Task: estimate the r²SCAN result for a Ga atom (bonded to 4 O; 2.80 Å from the defect) at interstitial H (charge -1; as a hydroxyl; nearest metals Ga at 2.5 Å, Ga at 2.6 Å, Zn at 2.6 Å, Ga at 2.8 Å and Zn at 2.9 Å) in amorphous InGaZnO4 (cooled at 270 K/ps) (remark: not checked against measurements; a learned potential made the glass; it may ionize in a larger cell; metals trap two of the electrons, and in HSE06 such forms are almost never as stable as charge +1; without the cell's charged background, about 0.2 eV higher per unit of positive charge; with the core hole its sign may differ).
Answer: initial-state Ga 1s core-level shift (CLS) from the mean Ga binding energy in the defect-free film 0.01 eV and Ga 1s BE shift (initial state only, same atom, defective minus pristine) 0.03 eV

Task: estimate the r²SCAN result for a Ga atom (bonded to 4 O; 3.58 Å from the defect) at an O vacancy (charge 0; the missing O was bonded to 1 Ga and 2 Zn; nearest metals Ga at 1.6 Å, Zn at 1.7 Å, Zn at 1.8 Å, In at 3.0 Å and Ga at 3.4 Å) in amorphous In-Ga-Zn-O (In:Ga:Zn = 5:1:3) (remark: not checked against measurements; a learned potential made the glass; with the core hole its sign may differ).
Answer: initial-state Ga 1s core-level shift (CLS) from the mean Ga binding energy in the defect-free film -0.28 eV and Ga 1s BE shift (initial state only, same atom, defective minus pristine) -0.09 eV

Q: What does r²SCAN give for a Ga atom (bonded to 4 O; 3.52 Å from the defect) at an O vacancy holding two H (charge +2; as one H on metal and a hydroxyl; the missing O was bonded to 4 In; nearest metals In at 2.0 Å, In at 2.2 Å, In at 2.3 Å, In at 2.5 Å and Ga at 3.5 Å) in amorphous In-Ga-Zn oxide (In:Ga:Zn = 3:1:2) (remark: not checked against measurements; a learned potential made the glass; includes a lasting rearrangement of the glass; without the cell's charged background, about 0.2 eV higher per unit of positive charge; with the core hole its sign may differ)?
A: The initial-state Ga 1s core-level shift (CLS) from the mean Ga binding energy in the defect-free film is 0.61 eV and the Ga 1s BE shift (initial state only, same atom, defective minus pristine) is 0.10 eV.

Task: estimate the r²SCAN result for a Ga atom (bonded to 4 O; 4.00 Å from the defect) at an O vacancy holding one H (charge +1; as H on metal; the missing O was bonded to 1 In and 2 Zn; nearest metals Zn at 1.8 Å, Zn at 1.9 Å, In at 2.8 Å, Zn at 2.8 Å and Zn at 3.3 Å) in amorphous In-Ga-Zn-O (In:Ga:Zn = 1:1:2) (remark: not checked against measurements; a learned potential made the glass; without the cell's charged background, about 0.2 eV higher per unit of positive charge; with the core hole its sign may differ).
Answer: initial-state Ga 1s core-level shift (CLS) from the mean Ga binding energy in the defect-free film 0.21 eV and Ga 1s BE shift (initial state only, same atom, defective minus pristine) 0.17 eV

Q: What does r²SCAN give for a Ga atom (neighbours O at 1.82, 1.83, 1.86 and 1.90 Å; nearest metal Ga at 3.12 Å) in amorphous In-Ga mixed oxide with a molar In-to-Ga ratio of 2:1 (quenched sample no. 1, free of defects) (remark: not checked against measurements; a learned potential made the glass)?
A: The initial-state Ga 1s core-level shift (CLS) from the mean Ga binding energy in the defect-free film is 0.24 eV.

Task: estimate the r²SCAN result for a Ga atom (bonded to 4 O; 3.85 Å from the defect) at an O vacancy holding one H (charge -1; as H on metal; the missing O was bonded to 1 In, 1 Ga and 1 Zn; nearest metals In at 2.2 Å, In at 2.6 Å, Ga at 3.3 Å, Zn at 3.6 Å and Ga at 3.8 Å) in amorphous In-Ga-Zn oxide (In:Ga:Zn = 2:1:1) (remark: not checked against measurements; a learned potential made the glass; it may ionize in a larger cell; metals trap two of the electrons, and in HSE06 such forms are almost never as stable as charge +1; includes a lasting rearrangement of the glass; without the cell's charged background, about 0.2 eV higher per unit of positive charge; with the core hole its sign may differ).
Answer: initial-state Ga 1s core-level shift (CLS) from the mean Ga binding energy in the defect-free film 0.04 eV and Ga 1s BE shift (initial state only, same atom, defective minus pristine) 0.03 eV

Q: What does r²SCAN give for a Ga atom (bonded to 4 O; 2.39 Å from the defect) at interstitial H (charge -1; as a hydroxyl; nearest metals Ga at 2.4 Å, In at 2.8 Å, In at 3.0 Å, In at 3.1 Å and In at 3.1 Å) in amorphous In-Ga-Zn-O (In:Ga:Zn = 10:1:1) (remark: not checked against measurements; a learned potential made the glass; metals trap two of the electrons, and in HSE06 such forms are almost never as stable as charge +1; includes a lasting rearrangement of the glass; without the cell's charged background, about 0.2 eV higher per unit of positive charge; with the core hole its sign may differ)?
A: The initial-state Ga 1s core-level shift (CLS) from the mean Ga binding energy in the defect-free film is 0.58 eV and the Ga 1s BE shift (initial state only, same atom, defective minus pristine) is 0.43 eV.

Task: estimate the r²SCAN result for a Ga atom (bonded to 4 O; 3.18 Å from the defect) at interstitial H (charge +1; as a hydroxyl; nearest metals Zn at 2.5 Å, In at 2.7 Å, Zn at 2.8 Å, Ga at 3.0 Å and Zn at 3.0 Å) in amorphous In-Ga-Zn oxide (In:Ga:Zn = 1:3:2) (remark: not checked against measurements; a learned potential made the glass; without the cell's charged background, about 0.2 eV higher per unit of positive charge; with the core hole its sign may differ).
Answer: initial-state Ga 1s core-level shift (CLS) from the mean Ga binding energy in the defect-free film -0.10 eV and Ga 1s BE shift (initial state only, same atom, defective minus pristine) 0.03 eV

Q: What does r²SCAN give for a Ga atom (bonded to 4 O; 2.74 Å from the defect) at an O vacancy holding two H (charge +2; as one H on metal and a hydroxyl; the missing O was bonded to 1 In and 2 Ga; nearest metals Ga at 1.6 Å, In at 2.1 Å, Ga at 2.7 Å, Ga at 3.0 Å and In at 3.2 Å) in amorphous In-Ga oxide (In:Ga = 1:1) (remark: not checked against measurements; a learned potential made the glass; without the cell's charged background, about 0.2 eV higher per unit of positive charge; with the core hole its sign may differ)?
A: The initial-state Ga 1s core-level shift (CLS) from the mean Ga binding energy in the defect-free film is 0.16 eV and the Ga 1s BE shift (initial state only, same atom, defective minus pristine) is 0.34 eV.

Q: What does r²SCAN give for a Ga atom (bonded to 4 O; 3.05 Å from the defect) at an O vacancy (charge +2; the missing O was bonded to 1 In, 1 Ga and 2 Zn; nearest metals In at 2.3 Å, Zn at 2.4 Å, Zn at 2.5 Å, Ga at 3.1 Å and Zn at 3.2 Å) in amorphous In-Ga-Zn-O (In:Ga:Zn = 4:1:1) (remark: not checked against measurements; a learned potential made the glass; includes a lasting rearrangement of the glass; without the cell's charged background, about 0.2 eV higher per unit of positive charge; with the core hole its sign may differ)?
A: The initial-state Ga 1s core-level shift (CLS) from the mean Ga binding energy in the defect-free film is -0.19 eV and the Ga 1s BE shift (initial state only, same atom, defective minus pristine) is -0.07 eV.

Task: estimate the r²SCAN result for a Ga atom (bonded to 5 O; 3.88 Å from the defect) at interstitial H (charge +1; as a hydroxyl; nearest metals Zn at 2.3 Å, Ga at 2.5 Å, In at 2.7 Å, Zn at 2.8 Å and Ga at 3.0 Å) in amorphous In-Ga-Zn-O (In:Ga:Zn = 1:2:1) (remark: not checked against measurements; a learned potential made the glass; includes a lasting rearrangement of the glass; without the cell's charged background, about 0.2 eV higher per unit of positive charge; with the core hole its sign may differ).
Answer: initial-state Ga 1s core-level shift (CLS) from the mean Ga binding energy in the defect-free film 0.00 eV and Ga 1s BE shift (initial state only, same atom, defective minus pristine) 0.11 eV

Q: What does r²SCAN give for a Ga atom (bonded to 4 O; 2.68 Å from the defect) at an O vacancy holding one H (charge +1; as H on metal; the missing O was bonded to 3 Ga; nearest metals Ga at 1.7 Å, Ga at 2.0 Å, Ga at 2.7 Å, Zn at 3.2 Å and Zn at 3.2 Å) in amorphous Ga-Zn mixed oxide with a molar Ga-to-Zn ratio of 1:1 (remark: not checked against measurements; a learned potential made the glass; without the cell's charged background, about 0.2 eV higher per unit of positive charge; with the core hole its sign may differ)?
A: The initial-state Ga 1s core-level shift (CLS) from the mean Ga binding energy in the defect-free film is 0.03 eV and the Ga 1s BE shift (initial state only, same atom, defective minus pristine) is -0.15 eV.

Task: estimate the r²SCAN result for a Ga atom (bonded to 5 O; 3.44 Å from the defect) at interstitial H (charge -1; as H on metal; nearest metals Zn at 1.6 Å, Zn at 1.7 Å, Ga at 2.8 Å, Zn at 3.3 Å and Ga at 3.3 Å) in amorphous In-Ga-Zn-O (In:Ga:Zn = 2:1:2) (remark: not checked against measurements; a learned potential made the glass; usually not the lowest form at this charge; without the cell's charged background, about 0.2 eV higher per unit of positive charge; with the core hole its sign may differ).
Answer: initial-state Ga 1s core-level shift (CLS) from the mean Ga binding energy in the defect-free film -0.09 eV and Ga 1s BE shift (initial state only, same atom, defective minus pristine) -0.01 eV

Task: estimate the r²SCAN result for a Ga atom (bonded to 4 O; 3.14 Å from the defect) at an O vacancy holding two H (charge +2; as one H on metal and a hydroxyl; the missing O was bonded to 1 In and 3 Zn; nearest metals Zn at 1.9 Å, Zn at 2.0 Å, Zn at 2.4 Å, In at 2.6 Å and Ga at 3.1 Å) in amorphous In-Ga-Zn-O (In:Ga:Zn = 1:1:4) (remark: not checked against measurements; a learned potential made the glass; without the cell's charged background, about 0.2 eV higher per unit of positive charge; with the core hole its sign may differ).
Answer: initial-state Ga 1s core-level shift (CLS) from the mean Ga binding energy in the defect-free film 0.52 eV and Ga 1s BE shift (initial state only, same atom, defective minus pristine) 0.18 eV

Task: estimate the r²SCAN result for a Ga atom (bonded to 5 O; 3.54 Å from the defect) at an O vacancy (charge +2; the missing O was bonded to 1 Ga and 2 Zn; nearest metals Ga at 1.9 Å, Zn at 2.9 Å, Ga at 2.9 Å, Zn at 3.0 Å and Zn at 3.1 Å) in amorphous Ga-Zn oxide (Ga:Zn = 2:1) (remark: not checked against measurements; a learned potential made the glass; without the cell's charged background, about 0.2 eV higher per unit of positive charge; with the core hole its sign may differ).
Answer: initial-state Ga 1s core-level shift (CLS) from the mean Ga binding energy in the defect-free film -0.39 eV and Ga 1s BE shift (initial state only, same atom, defective minus pristine) 0.04 eV

Task: estimate the r²SCAN result for a Ga atom (bonded to 4 O; 3.74 Å from the defect) at interstitial H (charge +1; as a hydroxyl; nearest metals In at 2.5 Å, In at 2.7 Å, In at 2.7 Å, In at 2.9 Å and In at 3.2 Å) in amorphous In-Ga mixed oxide with a molar In-to-Ga ratio of 3:1 (remark: not checked against measurements; a learned potential made the glass; without the cell's charged background, about 0.2 eV higher per unit of positive charge; with the core hole its sign may differ).
Answer: initial-state Ga 1s core-level shift (CLS) from the mean Ga binding energy in the defect-free film -0.01 eV and Ga 1s BE shift (initial state only, same atom, defective minus pristine) 0.03 eV